Calculated properties

According to r²SCAN+rVV10, the etch step (*O)3SiF + PF3(g) → (*O)2SiF2 + *OPF2 (PF3 breaking the Si-O back bond) on amorphous SiO2 surface bearing 4.1 OH per square nanometer (Si center, neighbors before reaction F (1.58 Å), O (1.60 Å), O (1.61 Å) and O (1.63 Å), scission of the 1.63 Å bond, 1.45 nm² cell) (remark: one patch of a glass that a learned potential made; one site of one small amorphous model; the reference surface relaxed to a lower form; the surface is metastable, as it has a lower form) has a Si-F distance at the transition state (a bond that the reaction forms) of 1.82 Å, a O-P distance at the transition state (a bond that the reaction forms) of 2.07 Å, a scissile F–P bond length in the transition structure of 1.95 Å and a scissile Si–O bond length in the transition structure of 1.77 Å.